DFT results

Crystal	Space group	Case	Functional	Magnetic moment per atom [μ_B/atom]
Co4B3	C2/c	+1.5% biaxial strain in the (100) plane	DFT (PBE)	0.18